Computed values

Task: estimate the HSE result for Hf2PtS2Se4 (P3m1).
Answer: theoretical direct gap Eg,dir 1.748 eV and hole conductivity effective mass (directional harmonic mean) 0.725 m_0

Task: estimate the HSE result for Sr3OSe2 (P-3m1).
Answer: theoretical direct gap Eg,dir 3.411 eV